Calculated properties

r2SCAN with HSE06 band edges run on tetragonal F6HoNaRb2 (space group I4/m), barium substitutional on rubidium (Ba_Rb) (remark: further charges may be stable; 4f levels left out) finished: transition level above valence band (+1/0) = 7.89 eV, transition level below conduction band (+1/0) = 1.00 eV